DFT results

Calculations on cubic Pd3Sb (space group Fm-3m, no. 225) (compare: mixture) with LDA against the same mixture yield a formation energy with respect to competing phases (LDA) of 57 meV atom⁻¹.
Calculations on trigonal LiNiPO4·3H2O (space group P3, no. 143) (compare: mixture) with LDA against the same mixture yield a formation energy with respect to competing phases (LDA) of 29 meV atom⁻¹.
With LDA against the same mixture, we obtain for CsBrO4 (space group I41/amd) (compare: mixture) a formation energy with respect to competing phases (LDA) of 169 meV atom⁻¹.
Calculations on Ta2NiSi2 (space group Immm) (compare: mixture) with LDA against the same mixture yield a formation energy with respect to competing phases (LDA) of -21 meV atom⁻¹.
With LDA against the same mixture, we obtain for CaNi3In2 (space group P6/mmm) (compare: mixture) a formation energy with respect to competing phases (LDA) of 1 meV atom⁻¹.
Calculations on Ta7Ni7B2P5 (space group Amm2) (compare: mixture) with LDA against the same mixture yield a formation energy with respect to competing phases (LDA) of 24 meV atom⁻¹.
With LDA against the same mixture, we obtain for NiBi3 (space group Pnma) (compare: mixture) a formation energy with respect to competing phases (LDA) of -17 meV atom⁻¹.
With LDA against the same mixture, we obtain for orthorhombic AlCLi (space group Pnma, no. 62) (compare: mixture) a formation energy with respect to competing phases (LDA) of -66 meV atom⁻¹.
Calculations on Sc4N2S3 (space group C2/m) (compare: mixture) with LDA against the same mixture yield a formation energy with respect to competing phases (LDA) of 61 meV atom⁻¹.
Calculations on triclinic Cs4MnS4 (space group P-1, no. 2) (compare: mixture) with LDA against the same mixture yield a formation energy with respect to competing phases (LDA) of 51 meV atom⁻¹.
Calculations on rhombohedral AsKLi6Se2 (space group R-3m, no. 166) (compare: mixture) with LDA against the same mixture yield a formation energy with respect to competing phases (LDA) of 25 meV atom⁻¹.
Calculations on rhombohedral BaGe6 (space group R-3c, no. 167) (compare: mixture) with LDA against the same mixture yield a formation energy with respect to competing phases (LDA) of 100 meV atom⁻¹.
With LDA against the same mixture, we obtain for KClO4 (space group Pnma) (compare: mixture) a formation energy with respect to competing phases (LDA) of -109 meV atom⁻¹.
With LDA against the same mixture, we obtain for triclinic BrClPt (space group P-1, no. 2) (compare: mixture) a formation energy with respect to competing phases (LDA) of 57 meV atom⁻¹.
Calculations on TiP2 (space group Pnma) (compare: mixture) with LDA against the same mixture yield a formation energy with respect to competing phases (LDA) of -115 meV atom⁻¹.
With LDA against the same mixture, we obtain for Li10Cu2BN5 (space group R-3m) (compare: mixture) a formation energy with respect to competing phases (LDA) of 43 meV atom⁻¹.
Calculations on trigonal LaN2Pr (space group P3m1, no. 156) (compare: mixture) with LDA against the same mixture yield a formation energy with respect to competing phases (LDA) of 71 meV atom⁻¹.
With LDA against the same mixture, we obtain for rhombohedral cobalt metastannate (CoSnO3) (space group R-3, no. 148) (compare: mixture) a formation energy with respect to competing phases (LDA) of 252 meV atom⁻¹.
With LDA against the same mixture, we obtain for orthorhombic F8PdSn (space group Imm2, no. 44) (compare: mixture) a formation energy with respect to competing phases (LDA) of 32 meV atom⁻¹.
With LDA against the same mixture, we obtain for trigonal Br2CLa2 (space group P-3m1, no. 164) (compare: mixture) a formation energy with respect to competing phases (LDA) of 209 meV atom⁻¹.
With LDA against the same mixture, we obtain for orthorhombic AlLaMg (space group Imma, no. 74) (compare: mixture) a formation energy with respect to competing phases (LDA) of 8 meV atom⁻¹.
Calculations on hexagonal BeHf3Os3Si2 (space group P-62m, no. 189) (compare: mixture) with LDA against the same mixture yield a formation energy with respect to competing phases (LDA) of -50 meV atom⁻¹.
Calculations on K4RhO4 (space group I4/m) (compare: mixture) with LDA against the same mixture yield a formation energy with respect to competing phases (LDA) of -10 meV atom⁻¹.
With LDA against the same mixture, we obtain for LaBiSb4 (space group P21/m) (compare: mixture) a formation energy with respect to competing phases (LDA) of 21 meV atom⁻¹.